Computed values

With PET-OMat-S (machine-learned potential), we obtain for a neutral vacant gallium site (site 4 of 4) in In₂Ga₂S₂TeSe [#157] (24-site supercell, all Δμ = 0 relative to the elemental phases) (remark: doubtful: it includes the strain energy of another functional's geometry) a formation energy of 2.23 eV.
With PBE, we obtain for the (100) surface of In₃Ga₂P₃As₂ [#44] (4.1 Å thick layer) a surface energy of 0.43 J/m2.
With PBEsol, we obtain for TiSiN₂O [#9] (remark: doubtful) a hole mass (harmonic mean over directions) of 2.220 m_e.
With PBEsol, we obtain for a substitutional gallium impurity at the cadmium site (site 6 of 6) in Cd₆SSe₃Te₂ [#156] (dopant: Ga, 5.56%) a calculated gap between filled and empty levels of 0.000 eV.
With PBEsol, we obtain for a (100)-oriented slab of WGeSi (thickness of about 8 Å, with substitution of the outermost Ge by V) a work function of 4.55 eV.
With r2SCAN, we obtain for a substitutional phosphorus impurity at the carbon site (site 1 of 2) in CSi₃ [#156] (1 out of 8) a lattice constant a of 3.485 Å, a lattice constant c of 11.67 Å, a mean distance from the doped site to its 4 nearest neighbours of 2.313 Å and a change in volume per atom of 4.259 %.
With PBE, we obtain for CdMg₂HgSTe₃ [#25] (remark: doubtful) a mean electronic relative permittivity of 7.862 and a long-wavelength refractive index (mean over directions) of 2.804.
With LAK, we obtain for the (110) surface of potassium hydride [#225] (4.0 Å thick layer) (remark: doubtful: it includes the strain energy of another functional's geometry) a surface energy of 0.34 J/m2.
With PET-MAD-S 1.6 (machine-learned potential), we obtain for the (110) surface of YScN₂ [#123] (4.7 Å thick layer) a surface energy of 1.06 J/m2.
Calculations on Li₁₆Nb₂N₈O [#148] with HSE06@PBE yield a calculated widest gap near the Fermi level of 4.549 eV and a calculated gap between filled and empty levels of 4.549 eV.
Calculations on Y substituting for Zr (site 2 of 2) in HfZr3O8 [Pmm2] (1 in 12) with r2SCAN (remark: doubtful: it includes the strain energy of another functional's geometry) yield a substitution energy of 2.57 eV.
With PET-MAD-S 1.6 (machine-learned potential), we obtain for ZrW₂N₃ [#36] a formation energy of -0.71 eV/atom.
Calculations on La₃YO₄I₄ [#107] with PBE+D3(BJ) yield a hole mass (harmonic mean over directions) of 0.640 m_e, a shear modulus (Hill average) of 23.14 GPa, a Young's modulus (Hill average) of 56.25 GPa, a highest zone-centre vibration of the computed cell of 524.3 cm⁻¹, an energy of mixing from LaOI and YOI in the P4/nmm structure of 9.832 meV/atom and a Poisson's ratio (Hill average) of 0.215.
Calculations on CaMg3Cl8 [C2/m] with PBE+D3(BJ) yield a static dielectric constant of 5.6.
Calculations on the (110) surface of beta-Sn [I41/amd] (12.6 Å film) with PET-OMAD-S (machine-learned potential) yield a surface energy of 0.61 J/m2. As measured, Sn (I41/amd) has a mean surface energy of 0.673 J/m² (at melting point, in vacuum, zero creep).
With PBEsol, we obtain for the (100) surface of ScAg₂ [#139] (3.6 Å thick layer) (remark: doubtful: it includes the strain energy of another functional's geometry) a surface energy of 1.54 J/m2.
With PBEsol, we obtain for the (001) surface of In [I4/mmm] (9.0 Å film) a density of states within about 0.2 eV of the Fermi level of 0.490 states/eV per atom.
With PET-OMAD-S (machine-learned potential), we obtain for ordered Si₀.₅Ge₀.₅O₂ [#4] a volume of 15.7 Å³/atom.
With PBE, we obtain for a neutral vacant sulfur site (next to 4 Al) in CuInAl₄S₈ [#160] (periodic cell with 28 atoms) a mean outward shift of the defect site's first shell of neighbours of 0.008 Å and a largest shift of a host atom of 0.348 Å.
With PBE, we obtain for zinc silicon nitride [#160] an electron effective mass of 0.20 m_e.
Calculations on the (110) surface of L10 IrV [P4/mmm] (11.5 Å film) with PBEsol yield a density of states within about 0.2 eV of the Fermi level of 1.087 states/eV per atom.
With revPBE, we obtain for a (112̄0)-oriented slab of ordered Mg₀.₅Zn₀.₅Se (thickness of about 8 Å, with substitution of the outermost Se by Te) an ionization potential of 5.85 eV.
Calculations on the (110) surface of TaNbRu2 [P4/mmm] (8.7 Å film) with PBE yield a density of states within about 0.2 eV of the Fermi level of 1.014 states/eV per atom.
With PBE, we obtain for the (100) surface of Ga₂AlBi₃ [#119] (4.5 Å thick layer) an electron affinity of 3.76 eV.